According to PBEsol, Sb_Te in SnGeSeTe in R3m, #160 (1-in-7 replacement) (remark: doubtful) has a substitution energy of 0.61 eV.
At the PET-MAD-S 1.6 (machine-learned potential) level, Lu_La in La₂Mg₁₇ in R3̄m, #166 (1-in-4 replacement) shows a substitution energy of 1.16 eV.